{"formula": "an As vacancy near the interface of Al2O3 on As-terminated GaAs(001)", "case": "6.5 Å into the GaAs from interface 1, the upper As-terminated (001) face of GaAs against Al2O3, at a site bonded to 4 Ga", "xc": "HSE06", "remark": "one site in one model; a metastable level; this method missed its lab check", "vertical transition level relative to the valence band maximum of GaAs, q = +1 → 0 [eV]": 1.14, "Franck-Condon shift in the final state of the +1 → 0 charge transition [eV]": 0.39, "vertical transition level relative to the valence band maximum of GaAs, q = 0 → +1 [eV]": 0.34, "Franck-Condon shift in the final state of the 0 → +1 charge transition [eV]": 0.41, "1D configuration coordinate offset ΔQ, charge states +1/0 [amu^½ Å]": 6.0}
{"formula": "Ga on As's site near the interface of HfO2 on GaAs(110)", "case": "7.3 Å into the GaAs from interface 1, the upper (110) face of GaAs against HfO2, at a site bonded to 4 Ga", "xc": "HSE06", "remark": "one site in one model; one charge is only metastable; this method missed its lab check; includes rebonding", "vertical transition level relative to the valence band maximum of GaAs, q = +2 → +1 [eV]": 0.19, "Franck-Condon shift in the final state of the +2 → +1 charge transition [eV]": 0.56, "1D configuration coordinate offset ΔQ, charge states +2/+1 [amu^½ Å]": 7.3}